LaSbTe(001) surface [P4/nmm, #129] was studied in LDA, where its work function φ equals 5.36 eV.

Within the study of a defect (r2SCAN+rVV10, against HSE06's band edges), the H_i defect in K2Na3In4I9 [I4/mmm, #139] is found to have a formation energy of the defect with the Fermi level at mid-gap, under growth conditions that favour it of 1.33 eV.

Sr7CuTa4V4O24 [P1, #1] was studied in r2SCAN+U, where its E_f equals -3.08 eV per atom.

Ba4ZnO(310) surface [Cmcm, #63] was studied in PET-MAD, on structures that it relaxed and DFT didn't (remark: on (310), next to Ba), where its MLIP activation barrier E_a for NH3 dissociation from the gas phase at MLIP-optimized geometries equals 0.31 eV, its dissociation barrier of adsorbed NH3 (MLIP, on MLIP-relaxed structures) equals 0.92 eV and its E_TS for NH3 dissociation (relaxed and evaluated with an ML potential) equals 0.31 eV.

Within r²SCAN, K7AgV8Te8O48(01-11) surface [P-3, #147] is found to have a surface energy of 0.43 J/m^2.

Within r²SCAN, Y2W3O12 [R-3c, #167] is found to have an atomic volume of 21.9 A^3/atom.

Within HSEsol, Pb15NiS32 [I4, #79] is found to have an atomic volume of 22.9 A^3/atom.

Within derived from HSE06, and from the study of self-trapping (r2SCAN+rVV10, with the carrier's self-interaction removed), Sr2Ca3V3O13 [P-1, #2] is found to have a calculated band gap E_g less the depth of the STH state of 1.61 eV.

Ti2CoBeAl2(101) surface [Cmcm, #63] was studied in r²SCAN, where its surface energy equals 2.01 J/m^2.

Within r2SCAN+rVV10, Pd2GaAlGe4Ir4Te6 [P21] is found to have a magnetic moment of 0.00 μ_B/atom.

Within r²SCAN, BaPtSb(11-22) surface [P-6m2, #187] is found to have a surface energy of 0.68 J/m^2.

Within r²SCAN, monoclinic InNbO4 is found to have a magnetic moment of 0.00 μ_B/atom.

Sb2TeSe2 [Pnma, #62] was studied in r2SCAN+rVV10, where its E_f equals -0.22 eV per atom.

Y8ThC2N4F6 [Cm] was studied in r²SCAN, where its E_f equals -2.56 eV per atom.

Within r²SCAN, Zn4In(111) surface [Cmcm, #63] is found to have a work function φ of 4.11 eV.

Within r2SCAN+rVV10, RbHgI3 [P2_1/c, #14] is found to have an elongation of the Wulff shape of 1.23, an equilibrium morphology flatness of 1.03, a fraction of the Wulff shape covered by the predominant {hkl} family of 27 %, an area-weighted mean surface energy from the Wulff construction of 0.15 J/m^2, a formation energy of a 5 nm nanoparticle of -0.848 eV per atom and a Wulff shape sphericity Ψ of 0.92.

BaGeSe2 [Pbcm] was studied in r²SCAN, where its E_f equals -1.28 eV per atom.

Within r²SCAN, Zr4TiGe3 [I4/mcm, #140] is found to have an E_f of -0.83 eV per atom.

AcAlN2 [P2_1/c, #14] was studied in HSE06, where its calculated band gap equals 3.53 eV.

Within r2SCAN+rVV10, Cs4In3AlTe8 [Cc, #9] is found to have an E_f of -0.94 eV per atom.

Na12CaO7 [R-3, #148] was studied in r2SCAN+rVV10, where its E_f equals -1.45 eV per atom.

Within r2SCAN+rVV10, InGe4SbTe6 [P-3m1, #164] is found to have a B_0 of 41 GPa.

Within r²SCAN, BiSiAsO6 [P312, #149] is found to have a shear modulus of elasticity of 95 GPa and a modulus of elasticity of 242 GPa.

Within r²SCAN, ThNi2(11-22) surface [P6/mmm, #191] (NM calculation) is found to have a surface energy of 1.41 J/m^2.

Within r²SCAN, MoAl2 [Immm, #71] is found to have an E_f of -0.18 eV per atom.

Cs12Ag5BiAuTa5Te20Se4 [C2] was studied in r²SCAN, where its E_f equals -0.81 eV per atom.

Within r2SCAN+U, Mg2Ni2Ta2O9 [Pbcn] is found to have an E_f of -2.66 eV per atom.

Within r²SCAN, the (102) surface of Sr2Ni2GeP [P21] (no spin) is found to have a surface energy of 0.96 J/m^2.

Within r²SCAN, Ag2CrGe8Te11 [P1] is found to have a magnetic moment of 0.12 μ_B/atom.

Within derived from a search for surface states (r2SCAN), BeHfN2 [P3m1, #156] is found to have a surface-to-bulk band gap ratio (semilocal DFT) of 95 %.

MgAl2SnN4 [P-421c] was studied in r²SCAN, where its calculated E_g^dir equals 1.50 eV.

Ag5Ga6O12(10-11) surface [P-3m1, #164] was studied in r²SCAN, where its surface energy equals 0.79 J/m^2.